compound  symmetry  system  functional  remark  result
Ta5B2Ge  I4/mcm  Al substituting for B, 12.5% Al  r2SCAN+D3(BJ)-ATM  -  average DOS within approximately ±0.4 eV of the Fermi level 0.330 states/eV per atom
L12 Pt$_{3}$In  -  Bi$_{\mathrm{Pt}}$ center, x_Bi = 4.17%  HSE12  -  average DOS within approximately ±0.4 eV of the Fermi level 0.340 states/eV per atom
Ag3Cu2Al3  R3m  -  PBEsol  -  average DOS within approximately ±0.4 eV of the Fermi level 0.278 states/eV per atom
Co$_{3}$Ga  Pm-3m  -  LDA  -  average DOS within approximately ±0.4 eV of the Fermi level 1.558 states/eV per atom; spin polarisation of the electronic states near the Fermi level -62.63 %; largest local magnetic moment (spin contribution) 1.273 μB; E$_{MAE}$ (easy axis > 0) 0.000 meV/atom; MCA energy density (+ easy axis, − easy plane) 0.000 MJ/m³; orbital contribution to the magnetic moment of the most magnetic element 0.097 μB
6R-TaSe$_{2}$  -  Zr$_{\mathrm{Ta}}$ center (site 1 of 2), 1 out of 8  r2SCAN+SOC  doubtful: the cells may differ in a second way, such as a distortion that only some of them made, so their differences needn't come from the stated change  average DOS within approximately ±0.4 eV of the Fermi level 0.453 states/eV per atom
HfAg$_{3}$S$_{4}$  P-43m  Ag$_{\mathrm{Hf}}^{×}$ center, calculated in a cell of 32 atoms  PBEsol  -  average DOS within approximately ±0.4 eV of the Fermi level 0.665 states/eV per atom
cubic perovskite KFeF$_{3}$  -  Ba$_{\mathrm{K}}$ center, 1 out of 8  r²SCAN  doubtful: the cells may be in different spin or electronic states, so their differences needn't come from the stated change  average DOS within approximately ±0.4 eV of the Fermi level 0.386 states/eV per atom
Ca$_{4}$Pd$_{3}$Zn  Pmm2  -  optB88-vdW  -  average DOS within approximately ±0.4 eV of the Fermi level 0.459 states/eV per atom
Ti$_{6}$MoCo$_{5}$  Cmmm  -  vdW-DF-C09  -  average DOS within approximately ±0.4 eV of the Fermi level 0.944 states/eV per atom
CaZnSi  P63/mmc  -  MS0  -  average DOS within approximately ±0.4 eV of the Fermi level 0.232 states/eV per atom
Ca2IrRhO6  C2/m  -  r²SCAN  doubtful  average DOS within approximately ±0.4 eV of the Fermi level 0.555 states/eV per atom; largest local magnetic moment (spin contribution) 0.003 μB; ΔE$_{mix}$ vs. Cmcm CaIrO$_{3}$ and Cmcm CaRhO$_{3}$ 0.353 meV/atom; spin polarisation of the electronic states near the Fermi level -35.20 %
Ti$_{2}$PtAl$_{3}$  P6$_{3}$/mmc  -  BEEF-vdW  -  average DOS within approximately ±0.4 eV of the Fermi level 0.868 states/eV per atom; spin polarisation of the electronic states near the Fermi level -9.17 %; largest local magnetic moment (spin contribution) 0.504 μB
Zr$_{5}$CN$_{4}$  Immm  -  r2SCAN+SOC  -  average DOS within approximately ±0.4 eV of the Fermi level 0.299 states/eV per atom
PdNiCuIn$_{2}$  P3m1  In$_{\mathrm{Pd}}^{×}$ center, calculated in a cell of 30 atoms  r2SCAN-L  -  average DOS within approximately ±0.4 eV of the Fermi level 0.468 states/eV per atom
Zn$_{6}$InGa$_{8}$  R-3  V$_{\mathrm{Zn}}^{×}$ center, calculated in a cell of 30 atoms  PBEsol  -  average DOS within approximately ±0.4 eV of the Fermi level 0.349 states/eV per atom
Ru$_{5}$Rh  C2/m  -  PBEsol  -  average DOS within approximately ±0.4 eV of the Fermi level 0.866 states/eV per atom